First-principles data

According to DFT (r2SCAN), Li5Cu7 in C2/m has an average volume per atom of 12 Å³ per atom.
According to DFT (r2SCAN), Fe4ZrSi2 in Pnnm has a mass density of 6.55 g/cm³, a decomposition energy (negative if stable) of 19 meV atom⁻¹, an E_coh per atom of 5.22 eV atom⁻¹ and a DOS(E_F) of 0.53 per eV per atom. Measurements on Fe4ZrSi2 (P42/mnm) find a density of 6.63 g/cm³.
According to DFT (r2SCAN), an Al interstitial defect (Al(i)) in In2ZnGeN4 in I-42m has a Δμ_tot of the cell upon incorporation of a single Al atom of 0.94 μB.
At the r2SCAN+rVV10 level, Bi2BaF8 in C2/m shows a formation enthalpy of -3.1 eV atom⁻¹.
According to DFT (r2SCAN), AlTi2N in P63/mmc has a bulk modulus K of 168 GPa. When it is measured, the bulk modulus is 169 GPa (MAX phase).
According to r2SCAN+rVV10, β1-potassium hexafluorouranate(IV) has a largest atom-resolved magnetic moment of 1.70 μB, a saturation magnetic polarisation J_s of 0.00 T and an energy change from FM to the most stable non-FM ordering of -5 meV per magnetic atom.
At the r2SCAN+rVV10 level, ZnCd2Se3 in Cc shows a mass density of 5.56 g/cm³, a decomposition energy (negative if stable) of 5 meV atom⁻¹ and an E_coh per atom of 2.82 eV atom⁻¹.
According to the study of doping limits (r2SCAN+rVV10, against HSE06's band edges), Cd2MgS3 in Cmc21 has an E_CBM − E_pin for n-type doping of -0.43 eV and a p-type pinning level E_pin − E_VBM of 0.13 eV.
At the DFT (r2SCAN) level, Pr2Ir3Ge5 in Ibam shows a bulk modulus K of 146 GPa.
At the r2SCAN+U level, V2Cd2BaO8 in I41/acd (elements: Cd and V) shows a lowest Cd–V antisite pair formation energy of 4.13 eV.
At the r2SCAN+U level, MoV3O6 in R-3 shows a bulk modulus K of 204 GPa.
At the DFT (r2SCAN) level, the (201) surface of Y2Be2GeO7 in P-421m shows a surface energy of 1.3 J/m2.